Computed values

1. gas-phase abstraction Ru(CH3)Cp(CO)2 + Cl → Ru(CH2)Cp(CO)2 + HCl: PW6B95-D3(BJ)//ωB97X-D3(BJ) (remark: the same calculation in ωB97M-V missed its lab check on transition metals' reaction enthalpies) enthalpy of reaction at 298 K -15.5 kJ mol⁻¹
2. gas-phase ligand exchange Ir(acac)3 + BH3 → IrH(acac)2 + BH2OC(CH3)(CHC(CH3)(O)), acac: acetylacetonate: ωB97M-V//ωB97X-D3(BJ) (remark: not checked against measurements) enthalpy of reaction at 298 K -97.7 kJ mol⁻¹, Gibbs free energy change for the reaction at 100 °C and 1 bar -116.2 kJ mol⁻¹, Gibbs free energy change for the reaction at 200 °C and 1 bar -122.1 kJ mol⁻¹, Gibbs free energy change for the reaction at 300 °C and 1 bar -128.0 kJ mol⁻¹, Gibbs free energy change for the reaction at 400 °C and 1 bar -134.1 kJ mol⁻¹
3. the gas-phase abstraction Hf(N(CH3)2)3Cp + CH3 → Hf(CH3NCH2)(N(CH3)2)2Cp + CH4: PBE0-D3(BJ)//ωB97X-D3(BJ) (remark: the same calculation in ωB97M-V missed its lab check on transition metals' reaction enthalpies) enthalpy of reaction at 298 K -70.4 kJ mol⁻¹
4. Al(CH3)2Cl + CH3C(O)OH → Al(CH3C(O)O)(CH3)2 + HCl (protonolysis, gas phase): ωB97M-V//ωB97X-D3(BJ) enthalpy of reaction at 298 K -48.1 kJ mol⁻¹, Gibbs free energy change for the reaction at 100 °C and 1 bar -31.7 kJ mol⁻¹, Gibbs free energy change for the reaction at 200 °C and 1 bar -27.5 kJ mol⁻¹, Gibbs free energy change for the reaction at 300 °C and 1 bar -23.4 kJ mol⁻¹, Gibbs free energy change for the reaction at 400 °C and 1 bar -19.5 kJ mol⁻¹
5. gas-phase conversion of AlHF2 to AlH2F via protonolysis by H2 with release of HF: PW6B95-D3(BJ)//ωB97X-D3(BJ) enthalpy of reaction at 298 K 174.4 kJ mol⁻¹
6. the gas-phase abstraction NbH3Cp2 + Cl → NbH2Cp2 + HCl: PW6B95-D3(BJ)//ωB97X-D3(BJ) (remark: the same calculation in ωB97M-V missed its lab check on transition metals' reaction enthalpies) enthalpy of reaction at 298 K -175.3 kJ mol⁻¹
7. the gas-phase ligand exchange ScH2Cl + SiH4 → ScH3 + SiH3Cl: r2SCAN-D4//ωB97X-D3(BJ) (remark: not checked against measurements) enthalpy of reaction at 298 K 151.2 kJ mol⁻¹
8. gas-phase conversion of TaH3Br2 to TaH4Br via protonolysis by H2 with release of HBr: PW6B95-D3(BJ)//ωB97X-D3(BJ) (remark: the same calculation in ωB97M-V missed its lab check on transition metals' reaction enthalpies) enthalpy of reaction at 298 K 197.6 kJ mol⁻¹
9. gas-phase ligand exchange Pt(CH3)2(cod) + TiCl4 ⟶ Pt(CH3)Cl(cod) + Ti(CH3)Cl3, cod: 1,5-cyclooctadiene: PW6B95-D3(BJ)//ωB97X-D3(BJ) (remark: not checked against measurements) enthalpy of reaction at 298 K 31.9 kJ mol⁻¹
10. bimolecular gas-phase abstraction step CF3 + Ga(CH3)3 → CHF3 + Ga(CH2)(CH3)2: PW6B95-D3(BJ)//ωB97X-D3(BJ) enthalpy of reaction at 298 K -21.9 kJ mol⁻¹
11. the gas-phase ligand exchange RhF6 + SiCl4 → RhClF5 + SiCl3F: PBE0-D3(BJ)//ωB97X-D3(BJ) (remark: not checked against measurements) enthalpy of reaction at 298 K -83.9 kJ mol⁻¹
12. the gas-phase protolysis MoBr4 + CH3OH → Mo(CH3O)Br3 + HBr: r2SCAN-D4//ωB97X-D3(BJ) (remark: the same calculation in ωB97M-V missed its lab check on transition metals' reaction enthalpies) enthalpy of reaction at 298 K 20.1 kJ mol⁻¹
13. the gas-phase reaction CHCCHCCO → CHCCCCO + H: PBE0-D3(BJ) reaction enthalpy at 298 K 320.2 kJ mol⁻¹, entropy of reaction at 298 K and 1 bar 113 J/(mol K)
14. gas-phase conversion of SiCl(CH3)3 to SiCl(CH3)2(OCH2CH3) via protonolysis by CH3CH2OH with release of CH4: r2SCAN-D4//ωB97X-D3(BJ) enthalpy of reaction at 298 K -114.9 kJ mol⁻¹
15. gas-phase ligand-exchange reaction PtH2F4 + AlH3 → PtH3F3 + AlH2F: r2SCAN-D4//ωB97X-D3(BJ) (remark: not checked against measurements; a species has a lower, rearranged form; strong spin-orbit coupling is left out) enthalpy of reaction at 298 K -6.0 kJ mol⁻¹
16. gas-phase HBr activation by PtCl2(CO) through oxidative addition to yield PtHBrCl2(CO): PBE0-D3(BJ)//ωB97X-D3(BJ) (remark: the same calculation in ωB97M-V missed its lab check on transition metals' reaction enthalpies) enthalpy of reaction at 298 K -27.4 kJ mol⁻¹
17. gas-phase conversion of SiHCl2NH2 to SiHCl(NH2)2 via protonolysis by NH3 with release of HCl: CCSD(T)//ωB97X-D3(BJ) enthalpy of reaction at 298 K 23.4 kJ mol⁻¹
18. gas-phase protolysis Pt(MeCp)(CH3)3 + CH3C(O)OH → Pt(CH3C(O)O)(MeCp)(CH3)2 + CH4: ωB97M-V//ωB97X-D3(BJ) (remark: this method missed its lab check on transition metals' reaction enthalpies) enthalpy of reaction at 298 K -22.5 kJ mol⁻¹, Gibbs free energy change for the reaction at 100 °C and 1 bar -6.0 kJ mol⁻¹, Gibbs free energy change for the reaction at 200 °C and 1 bar -1.6 kJ mol⁻¹, Gibbs free energy change for the reaction at 300 °C and 1 bar 2.9 kJ mol⁻¹, Gibbs free energy change for the reaction at 400 °C and 1 bar 7.3 kJ mol⁻¹
19. gas-phase protolysis Sc(Me-amd)Cp2 + N2H4 → Sc(Me-amd)(NH2NH)Cp + CpH, Me-amd: N,N'-dimethylacetamidinate: ωB97M-V//ωB97X-D3(BJ) (remark: this method missed its lab check on transition metals' reaction enthalpies) enthalpy of reaction at 298 K 62.8 kJ mol⁻¹, Gibbs free energy change for the reaction at 100 °C and 1 bar 58.1 kJ mol⁻¹, Gibbs free energy change for the reaction at 200 °C and 1 bar 56.4 kJ mol⁻¹, Gibbs free energy change for the reaction at 300 °C and 1 bar 54.7 kJ mol⁻¹, Gibbs free energy change for the reaction at 400 °C and 1 bar 52.9 kJ mol⁻¹
20. gas-phase Cu(Me-amd) + NH2 -> Cu(CH3NC(CH2)NCH3) + NH3, Me-amd: N,N'-dimethylacetamidinate: r2SCAN-D4//ωB97X-D3(BJ) (remark: the same calculation in ωB97M-V missed its lab check on transition metals' reaction enthalpies) enthalpy of reaction at 298 K -52.0 kJ mol⁻¹
21. gas-phase oxidative addition of GeH4 to Ir(acac)(CO)2 to give IrH(GeH3)(acac)(CO)2, acac: acetylacetonate: PBE0-D3(BJ)//ωB97X-D3(BJ) (remark: the same calculation in ωB97M-V missed its lab check on transition metals' reaction enthalpies) enthalpy of reaction at 298 K -31.2 kJ mol⁻¹
22. bimolecular gas-phase addition step HCOOH + MoO2Cl2 → MoO(HCOO)(OH)Cl2: CCSD(T)//ωB97X-D3(BJ) (remark: not checked against measurements) enthalpy of reaction at 298 K 13.4 kJ mol⁻¹
23. gas-phase conversion of WH2(CH3)4 to WH3(CH3)3 via protonolysis by H2 with release of CH4: CCSD(T)//ωB97X-D3(BJ) (remark: the same calculation in ωB97M-V missed its lab check on transition metals' reaction enthalpies) enthalpy of reaction at 298 K -69.6 kJ mol⁻¹
24. gas-phase PH3 activation by PtCl2(CO) through oxidative addition to yield PtH(PH2)Cl2(CO): ωB97M-V//ωB97X-D3(BJ) (remark: this method missed its lab check on transition metals' reaction enthalpies; a species has a lower, rearranged form; the bond is only partly broken in the product) enthalpy of reaction at 298 K -83.3 kJ mol⁻¹, Gibbs free energy change for the reaction at 100 °C and 1 bar -27.4 kJ mol⁻¹, Gibbs free energy change for the reaction at 200 °C and 1 bar -12.4 kJ mol⁻¹, Gibbs free energy change for the reaction at 300 °C and 1 bar 2.3 kJ mol⁻¹, Gibbs free energy change for the reaction at 400 °C and 1 bar 16.9 kJ mol⁻¹